Computed values

## TiRu in Pm3̄m, at the lattice parameters of VRu
DFT-LDA results
average DOS within approximately ±0.2 eV of the Fermi level: 0.264 states/eV per atom
Fermi velocity averaged over the Fermi surface: 7.596 10⁵ m/s

## HfTe₂ in P3̄m1, +1.2% uniaxial strain parallel to [0001]
PBE+D3(BJ) results
frequency of the lowest Γ-point optical mode (negative values denote imaginary frequencies): 101.8 cm⁻¹

## Sn₂GeSe₆, isolated sheet, both in-plane lattice constants changed by +1.5%
GGA-PBEsol results
harmonic mean of the directional hole effective masses: 0.341 m_e
total energy per atom referenced to zero strain: 4.636 meV/atom
average in-plane stress (tensile positive): 1.222 N/m

## Pd₃Cu₃Sn₂ in R3̄m
GGA-PBE results
crystal density: 9.982 g/cm^3
average distance from each atom to its closest neighbor: 2.683 Å
lattice parameter a: 4.418 Å
lattice constant c: 22.07 Å
d_avg (Pd site to first-shell neighbours): 2.867 Å

## RbAgCoO₂ in Cccm
r²SCAN results
maximum local spin moment: 2.520 μB

## Rb₂Sn₂O₃ in R3̄m, (0001) plane strained biaxially by +1%, remaining dimensions unchanged
GGA-PBE results
total energy per atom referenced to zero strain: 1.135 meV/atom
average in-plane normal stress (+ tensile, − compressive): 0.892 GPa

## NiCu2Al in P2/m, +3.6% biaxial strain in the (010) plane
GGA-PBEsol results
longest Cu–X distance (X = first-shell neighbor): 2.688 Å
strain component in the direction normal to (010): -3.388 %

## GeSi₃C in Cm, biaxial ε∥ = +2%, (001) plane
GFN1-xTB (tight binding) results
average DOS within approximately ±0.2 eV of the Fermi level: 0.049 states/eV per atom